When the gas-phase reaction between VCl4 and SiCl2 yielding the insertion product V(SiCl3)Cl3 is calculated with ωB97X-D3(BJ), the vanadium–chlorine distance across the broken bond in the product is 3.65 angstrom, the V–Cl Mayer bond order in the product (broken bond) is 0.04, the d(V–Si) of the new bond in the product is 2.42 angstrom, the MBO of the newly formed V–Si bond in the product is 0.91, the d(Si–Cl) of the new bond in the product is 2.03 angstrom and the MBO of the newly formed Si–Cl bond in the product is 1.23.